With r²SCAN+U, we obtain for Mn2Si(P2O7)2 (C2/c, monoclinic) a single-crystal elastic constant C46 of 2.6 GPa.